DFT results

According to r2SCAN+rVV10 on rescaled rev-vdW-DF2 geometries, Sb substituting for one Ru atom in the first layer of the Ru(10-11) surface (remark: the same calculation in rev-vdW-DF2 missed its lab check on pure metals) has an energy change on replacing one ruthenium atom with antimony drawn from gaseous SbH3 less 3/2 H2, the removed atom going to solid ruthenium of -3.63 eV and a solute segregation energy (zero at the corresponding site 4.4 Å deep, negative where this site is more stable) of -3.09 eV.
At the r2SCAN+rVV10 on rescaled rev-vdW-DF2 geometries level, Rh substituting for one Ti atom in the outermost layer of the Si/Ti-terminated C54-TiSi2(131) surface (axes a < b < c) (remark: the same calculation in rev-vdW-DF2 missed its lab check on pure metals) shows an E_sub (Rh replacing Ti, solid Rh and Ti as references) of -0.90 eV and a solute segregation energy (zero at the corresponding site 4.6 Å deep, negative where this site is more stable) of -1.31 eV.
According to r²SCAN, Ge on Zr's site in amorphous Ru50Zr50 (mean over sites) (remark: not checked against measurements; a learned potential made the glass; only 1 site gave a value) has a substitutional formation energy referenced to bulk Ge and bulk Zr of 0.78 eV.
At the r2SCAN+rVV10 on rescaled rev-vdW-DF2 geometries level, a single Ir dopant replacing a host atom 5.2 Å under the Rh(110) surface (remark: the same calculation in rev-vdW-DF2 missed its lab check on pure metals) shows an E_sub (Ir replacing Rh, solid Ir and Rh as references) of -0.06 eV.
At the BEEF-vdW on rescaled rev-vdW-DF2 geometries level, Ru/Si-terminated RuSi(110) (CsCl structure) with one Si atom at a depth of 2.1 Å replaced by Nb (remark: the same calculation in rev-vdW-DF2 missed its lab check on pure metals) shows an E_sub (Nb replacing Si, solid Nb and Si as references) of 0.26 eV and a solute segregation energy (zero at the corresponding site 4.2 Å deep, negative where this site is more stable) of -0.35 eV.
At the rev-vdW-DF2 level, the W_Si defect 2.6 Å beneath the Si/Ti-terminated (0001) surface of Ti5Si3 (remark: this method missed its lab check on pure metals) shows an E_sub (W replacing Si, solid W and Si as references) of 2.80 eV.
At the BEEF-vdW on rescaled rev-vdW-DF2 geometries level, substitutional Ti on one Si site 5.6 Å below the Si-terminated ZrSi2(021) surface (axes c < a < b, Ti relaxes off the site) (remark: the same calculation in rev-vdW-DF2 missed its lab check on pure metals) shows an E_sub (Ti replacing Si, solid Ti and Si as references) of 1.07 eV.
According to r2SCAN+rVV10 on rescaled rev-vdW-DF2 geometries, substitutional H on one Si site 4.2 Å below the Si-terminated TaSi2(10-12) surface (H sits at the side of the vacancy, whose formation is included) (remark: the same calculation in rev-vdW-DF2 missed its lab check on pure metals) has an E_sub(H_Si), references ½ H2 gas and solid Si of 2.46 eV.
At the RPBE on rescaled rev-vdW-DF2 geometries level, Sn substituted for one Si atom 4.5 Å below the Si-terminated hexagonal MoSi2(10-11) surface (remark: the same calculation in rev-vdW-DF2 missed its lab check on pure metals) shows a substitution energy referenced to solid α-Sn and solid Si of 2.16 eV.
At the RPBE on r2SCAN geometries level, substitutional B on the Ru site in amorphous Ru70Ta30 (mean over sites) (remark: not checked against measurements; a learned potential made the glass) shows a substitutional formation energy referenced to bulk B and bulk Ru of 0.00 eV.
According to r2SCAN+rVV10 on rescaled rev-vdW-DF2 geometries, Ir in place of one Rh atom 0.2 Å below the Al/Rh-terminated RhAl(110) surface (remark: the same calculation in rev-vdW-DF2 missed its lab check on pure metals) has an E_sub (Ir replacing Rh, solid Ir and Rh as references) of 0.19 eV.
At the r2SCAN+rVV10 on rescaled rev-vdW-DF2 geometries level, B in place of one Ti atom 0.8 Å below the Si/Ti-terminated TiSi(210) surface (axes b < c < a, B relaxes off the site) (remark: the same calculation in rev-vdW-DF2 missed its lab check on pure metals) shows an energy change on replacing one titanium atom with boron drawn from gaseous BH3 less 3/2 H2, the removed atom going to solid titanium of 2.40 eV and a solute segregation energy (zero at the corresponding site 5.1 Å deep, negative where this site is more stable) of -0.68 eV.
According to RPBE on rescaled rev-vdW-DF2 geometries, ferromagnetic Ni(100) with one Ni atom at a depth of 5.2 Å replaced by Rh (remark: the same calculation in rev-vdW-DF2 missed its lab check on pure metals) has a substitution energy ΔE_sub (Rh source: solid Rh, Ni sink: bulk ferromagnetic Ni) of 0.08 eV.
According to r2SCAN+rVV10 on rescaled rev-vdW-DF2 geometries, a single Rh dopant replacing a host atom 4.5 Å under the Ti(0001) surface (remark: the same calculation in rev-vdW-DF2 missed its lab check on pure metals; magnetic, but relaxed without spin) has an E_sub (Rh replacing Ti, solid Rh and Ti as references) of -1.05 eV.
According to rev-vdW-DF2, one Sc atom filling a single Si vacancy in the top atomic layer of the Si-terminated (10-12) facet of NbSi2 (remark: this method missed its lab check on pure metals) has an E_sub (Sc replacing Si, solid Sc and Si as references) of 0.45 eV and a solute segregation energy (zero at the corresponding site 4.1 Å deep, negative where this site is more stable) of -0.76 eV.
According to r²SCAN, substitutional V on the Ni site in amorphous Ni55W45 (mean over sites) (remark: not checked against measurements; a learned potential made the glass) has a substitutional formation energy referenced to bulk V and bulk Ni of -0.07 eV.
According to rev-vdW-DF2, Ag in place of one Sc atom 4.8 Å below the Sc-terminated ScSi(010) surface (axes c < a < b) (remark: this method missed its lab check on pure metals) has an E_sub (Ag replacing Sc, solid Ag and Sc as references) of 2.52 eV.
According to BEEF-vdW on rescaled rev-vdW-DF2 geometries, one Rh_Si substitutional defect in the outermost atomic plane of the MnP-structured RhSi(011) surface with Si termination (axes b < a < c) (remark: the same calculation in rev-vdW-DF2 missed its lab check on pure metals) has an E_sub (Rh replacing Si, solid Rh and Si as references) of 2.16 eV and a solute segregation energy (zero at the corresponding site 4.2 Å deep, negative where this site is more stable) of -1.00 eV.
At the rev-vdW-DF2 level, the Ge_Co defect 1.9 Å beneath the Co/Si-terminated (110) surface of CoSi2 (remark: this method missed its lab check on pure metals; metastable, as a structure with a displaced host atom lies lower) shows a substitution energy ΔE_sub (Ge source: solid Ge, Co sink: bulk ferromagnetic Co) of 2.25 eV and a solute segregation energy (zero at the corresponding site 3.8 Å deep, negative where this site is more stable) of -0.22 eV.
At the RPBE on rescaled rev-vdW-DF2 geometries level, the Nb_Cu defect 3.5 Å beneath the Al-terminated (001) surface of θ-CuAl2 (remark: the same calculation in rev-vdW-DF2 missed its lab check on pure metals; a whole plane shifted sideways, so it may depend on the slab's size) shows an E_sub (Nb replacing Cu, solid Nb and Cu as references) of 1.44 eV.
At the BEEF-vdW on rescaled rev-vdW-DF2 geometries level, Ni in place of one Mo atom 1.4 Å below the Mo(100) surface (remark: the same calculation in rev-vdW-DF2 missed its lab check on pure metals) shows a substitutional formation energy referenced to ferromagnetic solid Ni and to solid Mo of 0.60 eV.
At the rev-vdW-DF2 level, a single Pd-for-Si substitution 1.6 Å under the mixed Ni–Si termination of NiSi(010) (axes b < a < c) (remark: this method missed its lab check on pure metals; a host atom moved far off its site) shows an E_sub (Pd replacing Si, solid Pd and Si as references) of 0.76 eV and a solute segregation energy (zero at the corresponding site 5.0 Å deep, negative where this site is more stable) of -0.69 eV.
At the r2SCAN+rVV10 on rescaled rev-vdW-DF2 geometries level, a single S-for-Ru substitution 4.2 Å under the mixed Al–Ru termination of RuAl(110) (remark: the same calculation in rev-vdW-DF2 missed its lab check on pure metals; the slab may have a lower magnetic state) shows an incorporation energy of S in place of Ru (vs. gaseous H2S less H2 for S, crystalline Ru for the removed atom) of 1.56 eV.
At the RPBE on r2SCAN geometries level, substitutional Li on the Mo site in amorphous MoN (mean over sites) (remark: not checked against measurements; a learned potential made the glass) shows a substitutional formation energy referenced to bulk Li and bulk Mo of -0.35 eV.
At the r2SCAN+rVV10 on rescaled rev-vdW-DF2 geometries level, Pd substituted for one Ti atom 0.2 Å below the TiN(100) surface (remark: the same calculation in rev-vdW-DF2 missed its lab check on pure metals) shows an E_sub (Pd replacing Ti, solid Pd and Ti as references) of 4.72 eV and a solute segregation energy (zero at the corresponding site 4.2 Å deep, negative where this site is more stable) of -1.56 eV.
At the PBEsol on r2SCAN geometries level, In on Ti's site in amorphous TiSi (mean over sites) (remark: not checked against measurements; a learned potential made the glass) shows a substitutional formation energy referenced to bulk In and bulk Ti of 1.91 eV.
At the RPBE on rescaled rev-vdW-DF2 geometries level, substitutional Ga on one Al site 5.7 Å below the Al-terminated NiAl(100) surface (remark: the same calculation in rev-vdW-DF2 missed its lab check on pure metals; the clean slab may be magnetic) shows an energy change on replacing one aluminum atom with gallium drawn from gaseous GaH3 less 3/2 H2, the removed atom going to solid aluminum of -0.55 eV.
At the PBEsol on r2SCAN geometries level, substitutional Hf on the Ta site in amorphous TaB2 (mean over sites) (remark: not checked against measurements; a learned potential made the glass) shows a substitutional formation energy referenced to bulk Hf and bulk Ta of -0.52 eV.
At the RPBE on r2SCAN geometries level, Mg on W's site in amorphous W39Si23N38 (mean over sites) (remark: not checked against measurements; a learned potential made the glass) shows a substitutional formation energy referenced to bulk Mg and bulk W of -0.40 eV.
At the BEEF-vdW on rescaled rev-vdW-DF2 geometries level, the Zr_Ti defect 1.3 Å beneath the Al-terminated (110) surface of Al3Ti (remark: the same calculation in rev-vdW-DF2 missed its lab check on pure metals) shows an E_sub (Zr replacing Ti, solid Zr and Ti as references) of -0.11 eV and a solute segregation energy (zero at the corresponding site 4.0 Å deep, negative where this site is more stable) of -0.03 eV.
According to rev-vdW-DF2, a single Zr dopant replacing a host atom 2.4 Å under the Al(111) surface (remark: this method missed its lab check on pure metals) has an E_sub (Zr replacing Al, solid Zr and Al as references) of -1.13 eV and a solute segregation energy (zero at the corresponding site 4.7 Å deep, negative where this site is more stable) of 0.25 eV.
At the PBEsol on r2SCAN geometries level, substitutional Ti on the Zr site in amorphous Ru50Zr50 (mean over sites) (remark: not checked against measurements; a learned potential made the glass; only 1 site gave a value) shows a substitutional formation energy referenced to bulk Ti and bulk Zr of 0.26 eV.